With HSE06, we obtain for a V_Si× center (site 3 of 5) in Zr2Ti6Si7Ge in Cm (32-atom supercell, referenced to the pure elements) (remark: doubtful: it includes the strain energy of another functional's geometry) a formation energy of 3.0 eV.

Calculations on a V_Ba× center (site 2 of 2) in barium nickel phosphide Ba2NiP in R3m (28-atom supercell, referenced to the pure elements) with PBEsol yield a formation energy of 1.9 eV.

With mBEEF, we obtain for a V_Sr× center (next to 5 Ga and 3 Ir) in Sr2IrGa2 intermetallic in C2/m (30-atom supercell, referenced to the pure elements) (remark: doubtful: it includes the strain energy of another functional's geometry) a formation energy of 2.1 eV.

With HSE06, we obtain for a V_Si× center (site 2 of 5) in ordered Sn0.375Si0.625 in Pm (supercell size: 32 atoms, chemical potential limit: Sn-rich) (remark: doubtful: it includes the strain energy of another functional's geometry) a formation energy of 2.5 eV.